Calculations on Pd$_{6}$Ge$_{2}$As [P31m] with r²SCAN yield a density of states within about 0.4 eV of the Fermi level of 0.245 states/eV per atom.
With r2SCAN-L, we obtain for Rh$_{15}$Ir$_{2}$Pt$_{19}$ [Cm] (middle pair) a density of states within about 0.4 eV of the Fermi level of 1.560 states/eV per atom.
Calculations on niggliite (PtSn) with WC yield a density of states within about 0.4 eV of the Fermi level of 0.378 states/eV per atom.
Calculations on substitutional Sn on the Ga site in Ti$_{5}$Ru$_{4}$Ga [P4/mmm] (1/4 substitution) with r2SCAN-L yield a density of states within about 0.4 eV of the Fermi level of 0.671 states/eV per atom.
With PBEsol, we obtain for a neutral Ta monovacancy (site 1 of 3) in TiTa$_{3}$Nb$_{2}$C$_{3}$ [P3m1] (calculated in a cell of 36 atoms) a density of states within about 0.4 eV of the Fermi level of 0.591 states/eV per atom.
With PBEsol, we obtain for substitutional Sc on the Y site in YSi$_{2}$ [P6/mmm] (1/8 substitution) a density of states within about 0.4 eV of the Fermi level of 0.521 states/eV per atom.
With r²SCAN, we obtain for AgZn5 [P-62m] a density of states within about 0.4 eV of the Fermi level of 0.177 states/eV per atom.
With vdW-DF-cx, we obtain for S substituting for Se (site 3 of 7) in TiMo3Se7Te [P1] (1 in 14) a density of states within about 0.4 eV of the Fermi level of 0.382 states/eV per atom.
With HSE06, we obtain for substitutional Ag on the Ni site in Ti$_{2}$Pt$_{2}$NiCuAl$_{2}$ [P$\bar{4}$m2] (1/4 substitution) a density of states within about 0.4 eV of the Fermi level of 0.373 states/eV per atom.
Calculations on neutral Au on the In site (4-fold site) in In$_{2}$CuAu$_{3}$Sn$_{3}$ [P3m1] (calculated in a cell of 36 atoms) with r²SCAN yield a density of states within about 0.4 eV of the Fermi level of 0.345 states/eV per atom.
With HSE06, we obtain for Al$_{2}$Fe$_{25}$ [R$\bar{3}$m] (well-separated dopants) a density of states within about 0.4 eV of the Fermi level of 0.488 states/eV per atom, a spin polarisation near the Fermi level of -52.25 %, a net spin moment of the cell of 74.86 μB and a largest spin moment on one atom of 3.175 μB.
With LDA, we obtain for substitutional Rh on the Fe site (site 1 of 2) in 6H-BaFeO$_{3}$ (1/6 substitution) a density of states within about 0.4 eV of the Fermi level of 0.356 states/eV per atom, a spin polarisation near the Fermi level of -30.26 %, a net spin moment of the cell of 17.42 μB and a largest spin moment on one atom of 3.531 μB.
With HSE03, we obtain for Zr$_{4}$NbZn$_{3}$ [P4/mmm] a density of states within about 0.4 eV of the Fermi level of 0.738 states/eV per atom.
Calculations on a neutral Ga vacancy in Mg2Ir2Ga [P4/mbm] (40-atom cell) with SCAN yield a density of states within about 0.4 eV of the Fermi level of 0.382 states/eV per atom.
Calculations on RbAu3Sn [R3m] with revTPSS yield a density of states within about 0.4 eV of the Fermi level of 0.201 states/eV per atom.
Calculations on Na substituting for Zr in Co2ZrSi2 [I4/mmm] (1 in 5) with HSE06 yield a density of states within about 0.4 eV of the Fermi level of 0.276 states/eV per atom.
With r²SCAN, we obtain for a neutral Cr monovacancy in CrRu$_{5}$Si$_{4}$ [P4/mmm] (calculated in a cell of 40 atoms) (remark: not the ground state; doubtful) a density of states within about 0.4 eV of the Fermi level of 0.339 states/eV per atom.
Calculations on substitutional S on the C site in 211 MAX phase V$_{2}$AlC (1/8 substitution) with HSE06 yield a density of states within about 0.4 eV of the Fermi level of 0.421 states/eV per atom.
With HSE06, we obtain for Ti4Nb3VN8 [Cm] a density of states within about 0.4 eV of the Fermi level of 0.275 states/eV per atom.
With optPBE-vdW, we obtain for Ru substituting for Ir in Ba2IrBiN [P4/mmm] (1 in 6) a density of states within about 0.4 eV of the Fermi level of 0.473 states/eV per atom.
Calculations on Mo$_{2}$Co$_{3}$Si$_{4}$ [Imm2] with BEEF-vdW yield a density of states within about 0.4 eV of the Fermi level of 0.699 states/eV per atom.
With MS1, we obtain for substitutional As on the Se site (site 3 of 3) in TaPtSSe$_{3}$ [P3m1] (1/12 substitution) a density of states within about 0.4 eV of the Fermi level of 0.469 states/eV per atom.
With r²SCAN, we obtain for a neutral N vacancy in Ca2La4As3N2 [I4/mmm] (33-atom cell) a density of states within about 0.4 eV of the Fermi level of 0.331 states/eV per atom.
With LDA, we obtain for Mg$_{5}$PbNb$_{2}$Ir$_{8}$ [Cmmm] (middle pair) (remark: doubtful: the average over energy may be far from the value at the Fermi level itself, and can even change the other way) a density of states within about 0.4 eV of the Fermi level of 0.417 states/eV per atom.
With r2SCAN+D3(BJ), we obtain for substitutional vanadium on the Ta site in TaSnS$_{4}$ [P2$_{1}$/m] (1/4 substitution) a density of states within about 0.4 eV of the Fermi level of 0.204 states/eV per atom, a spin polarisation near the Fermi level of -0.39 %, a net spin moment of the cell of 1.946 μB and a largest spin moment on one atom of 1.953 μB.
Calculations on a neutral B interstitial in RuRhAl12 [Amm2] (28-atom cell) with WC yield a density of states within about 0.4 eV of the Fermi level of 0.319 states/eV per atom.
With HSE06, we obtain for substitutional Ag on the Rh site (site 1 of 2) in SrRh$_{2}$ [P6$_{3}$/mmc] (12.5% Ag-doped) a density of states within about 0.4 eV of the Fermi level of 0.606 states/eV per atom.
Calculations on a neutral Te monovacancy in NiTeS$_{2}$ [R$\bar{3}$m] (calculated in a cell of 28 atoms) with HSE06 yield a density of states within about 0.4 eV of the Fermi level of 0.455 states/eV per atom.
Calculations on substitutional Hg on the Zn site in ScHf$_{2}$Rh$_{4}$Zn [R$\bar{3}$m] (1/4 substitution) with rev-vdW-DF2 yield a density of states within about 0.4 eV of the Fermi level of 0.563 states/eV per atom.
Calculations on substitutional P on the S site in Ca$_{2}$BiS [R$\bar{3}$m] (1/7 substitution) with r2SCAN+D3(BJ)-ATM (remark: doubtful: the average over energy may be far from the value at the Fermi level itself, and can even change the other way) yield a density of states within about 0.4 eV of the Fermi level of 0.129 states/eV per atom.
Calculations on substitutional Ni on the Al site in Pt$_{3}$Al [I4/mcm] (12.5% Ni-doped) with PBEsol yield a density of states within about 0.4 eV of the Fermi level of 0.800 states/eV per atom.
Calculations on substitutional Zr on the Sc site (8-fold site) in Sc$_{3}$Zn$_{2}$Ga [P$\bar{3}$m1] (1/18 substitution) with HSE06 yield a density of states within about 0.4 eV of the Fermi level of 0.490 states/eV per atom.